1. Rb₂CuAgHfTe₄ in C222, orthorhombic: HSE06 (remark: doubtful: it includes the strain energy of another functional's geometry) energy of mixing from Rb2Cu2HfTe4 and Rb2Ag2HfTe4 in the C222 structure -0.960 meV/atom